DFT results

SiO₂/4H-SiC(0001) junction with an interfacial Cu interstitial, 1.74×10¹⁴ atoms/cm² by r2SCAN (remark: includes band bending; an idealized interface; this method failed its lab check) → dopant-induced potential step at the SiO₂/SiC interface (positive when SiO₂ bands rise relative to SiC) -0.23 eV
B in place of Si at the interface of SiO2 on Si(001), model with a dimer, 1.69×10¹⁴ per cm² by r2SCAN (remark: includes band bending; an idealized interface; this method failed its lab check) → upward shift of the SiO₂ band edges relative to silicon caused by the dopant 0.64 eV